{"formula": "Pd3Pt2Cu3", "sg": "Immm", "xc": "DFT-r2SCAN", "interband contribution to ε_2 at 0.5 eV": 100, "interband contribution to ε_2 at 0.75 eV": 63, "interband contribution to ε_2 at 1 eV": 47, "interband contribution to ε_2 at 1.25 eV": 42, "interband contribution to ε_2 at 1.5 eV": 33, "interband contribution to ε_2 at 2 eV": 19}
{"formula": "CaPd3", "sg": "Pm-3m", "xc": "DFT-r2SCAN", "interband contribution to ε_2 at 0.5 eV": 15, "interband contribution to ε_2 at 0.75 eV": 8.1, "interband contribution to ε_2 at 1 eV": 14, "interband contribution to ε_2 at 1.25 eV": 26, "interband contribution to ε_2 at 1.5 eV": 29, "interband contribution to ε_2 at 2 eV": 14}
{"formula": "rhombohedral BaPd2In", "sg": "R-3m, No. 166", "xc": "DFT-r2SCAN", "interband contribution to ε_2 at 0.5 eV": 56, "interband contribution to ε_2 at 0.75 eV": 37, "interband contribution to ε_2 at 1 eV": 14, "interband contribution to ε_2 at 1.25 eV": 7.8, "interband contribution to ε_2 at 1.5 eV": 5.4, "interband contribution to ε_2 at 2 eV": 7.1}
{"formula": "SrY4Al5", "sg": "P4/mmm", "xc": "DFT-r2SCAN", "interband contribution to ε_2 at 0.5 eV": 28, "interband contribution to ε_2 at 0.75 eV": 18, "interband contribution to ε_2 at 1 eV": 22, "interband contribution to ε_2 at 1.25 eV": 26, "interband contribution to ε_2 at 1.5 eV": 36, "interband contribution to ε_2 at 2 eV": 26}
{"formula": "tetragonal Sr2NiSbN", "sg": "P4/mmm, No. 123", "xc": "DFT-r2SCAN", "interband contribution to ε_2 at 3 eV": 8.0, "interband contribution to ε_2 at 5 eV": 5.6}
{"formula": "Sc2MgNb", "sg": "Cmmm", "xc": "DFT-r2SCAN", "interband contribution to ε_2 at 3 eV": 11, "interband contribution to ε_2 at 5 eV": 6.8}
{"formula": "cubic Ti3GaH", "sg": "Pm-3m, No. 221", "xc": "DFT-r2SCAN", "interband contribution to ε_2 at 3 eV": 14, "interband contribution to ε_2 at 5 eV": 7.3}
{"formula": "monoclinic Co4Au2Si7", "sg": "C2/m, No. 12", "xc": "DFT-r2SCAN", "interband contribution to ε_2 at 3 eV": 14, "interband contribution to ε_2 at 5 eV": 12}